Simulation summary

1. ordered Mg2Si0.5Ge0.5 [P4/nmm, #129], 2 + 2 superlattice: GGA-PBE (remark: doubtful: the gap is so narrow that the bands may be inverted) directional harmonic mean hole mass ⟨1/m_h*⟩⁻¹ 0.159 m0
2. Br2ClCsSn [P4/mmm, #123]: GGA-PBE directional harmonic mean hole mass ⟨1/m_h*⟩⁻¹ 0.081 m0
3. ordered Mg0.5Zn0.5O [P3m1, #156], 1 + 1 superlattice: GGA-PBE (remark: doubtful) directional harmonic mean hole mass ⟨1/m_h*⟩⁻¹ 0.770 m0
4. ordered CsVI1.5Br1.5 [P-6m2, #187], 1 + 1 superlattice: RPBE (remark: doubtful) directional harmonic mean hole mass ⟨1/m_h*⟩⁻¹ 3.129 m0
5. ordered Mo0.5W0.5S1.5Se0.5 [P3m1, #156], 2 + 2 superlattice: GLLB-SC directional harmonic mean hole mass ⟨1/m_h*⟩⁻¹ 0.816 m0
6. ZrBr2Cl2 [P2], 2 + 2 superlattice: DFT-LDA (remark: doubtful) directional harmonic mean hole mass ⟨1/m_h*⟩⁻¹ 1.651 m0
7. AlGaInO6Sc [R3, #146], 2 + 2 superlattice: DFT-LDA (remark: doubtful) directional harmonic mean hole mass ⟨1/m_h*⟩⁻¹ 2.788 m0
8. cubic SrZrO3 [Pm-3m]: GGA-PBEsol (remark: doubtful) directional harmonic mean hole mass ⟨1/m_h*⟩⁻¹ 1.238 m0
9. ordered Cd0.25Hg0.25Zn0.5S [P3m1, #156], 1 + 1 superlattice: revTPSS directional harmonic mean hole mass ⟨1/m_h*⟩⁻¹ 0.385 m0
10. ordered Al0.5Ga0.5As0.5P0.5 [Pmm2, #25], 4 + 4 superlattice: PBE+D3 directional harmonic mean hole mass ⟨1/m_h*⟩⁻¹ 0.242 m0
11. ordered W0.5Mo0.5SeS [P-6m2, #187], 2 + 2 superlattice: GGA-PBE directional harmonic mean hole mass ⟨1/m_h*⟩⁻¹ 0.750 m0
12. CaF4I4PbSn2 [P4mm, #99], 1 + 1 superlattice: SCAN directional harmonic mean hole mass ⟨1/m_h*⟩⁻¹ 1.817 m0
13. NNb [I41md, #109]: GGA-PBE directional harmonic mean hole mass ⟨1/m_h*⟩⁻¹ 0.863 m0
14. ordered Ba0.5Sr0.5Cl2 [Pmmn, #59], 2 + 2 superlattice: GGA-PBE (remark: doubtful) directional harmonic mean hole mass ⟨1/m_h*⟩⁻¹ 1.242 m0
15. RbNaH2O2 [Pm]: RPBE (remark: doubtful) directional harmonic mean hole mass ⟨1/m_h*⟩⁻¹ 2.302 m0
16. ordered Cd0.5Zn0.5S0.5Se0.5 [P3m1, #156]: SCAN directional harmonic mean hole mass ⟨1/m_h*⟩⁻¹ 0.339 m0
17. ordered Hg0.5Zn0.5S [R3m, #160]: GGA-PBE directional harmonic mean hole mass ⟨1/m_h*⟩⁻¹ 0.147 m0
18. ScGaIn2O6 [P-3m1], 2 + 2 superlattice: GGA-PBEsol (remark: doubtful) directional harmonic mean hole mass ⟨1/m_h*⟩⁻¹ 2.086 m0
19. ordered Mg0.25Cd0.25Zn0.5O [P4/mmm, #123], 1 + 1 superlattice: GGA-PBE (remark: doubtful: the gap is so narrow that the bands may be inverted) directional harmonic mean hole mass ⟨1/m_h*⟩⁻¹ 0.643 m0
20. Zn4S2TeSe [P-4m2], 1 + 1 superlattice: GGA-PBEsol (remark: doubtful) directional harmonic mean hole mass ⟨1/m_h*⟩⁻¹ 0.269 m0
21. LiSbSe2 [Pmmn]: GGA-PBE (remark: doubtful) directional harmonic mean hole mass ⟨1/m_h*⟩⁻¹ 0.059 m0
22. ordered In0.75Al0.25As0.5P0.5 [Cm, #8], 2 + 2 superlattice: GGA-PBEsol directional harmonic mean hole mass ⟨1/m_h*⟩⁻¹ 0.109 m0
23. ordered Hf0.5Zr0.25Ti0.25O2 [P-4m2, #115], 1 + 1 superlattice: GLLB-SC (remark: doubtful) directional harmonic mean hole mass ⟨1/m_h*⟩⁻¹ 1.487 m0
24. wurtzite AlAs: GGA-PBEsol directional harmonic mean hole mass ⟨1/m_h*⟩⁻¹ 0.285 m0